Simulation summary

According to PBEsol, Bi substituting for Mg in MgO [Fm-3m] (1 in 16) has a ΔE_sub of 8.73 eV.